According to r2SCAN, an O atom (bonded to 1 In, 1 Ga and 1 Zn; 3.65 Å from the defect) at an O vacancy (charge +2; the missing O was bonded to 2 Ga and 1 Zn; nearest metals Zn at 2.8 Å, Ga at 3.0 Å, Ga at 3.1 Å, Ga at 3.1 Å and Zn at 3.1 Å) in low-density amorphous InGaZnO₄ (5.24 g/cm³) (remark: not checked against measurements; a learned potential made the glass; includes a lasting rearrangement of the glass; without the cell's charged background, about 0.2 eV higher per unit of positive charge; with the core hole its sign may differ) has an initial-state O 1s binding-energy shift (relative to its element's mean in the defect-free film) of 0.66 eV and an initial-state O 1s binding-energy shift (relative to the same atom without the defect) of -0.10 eV.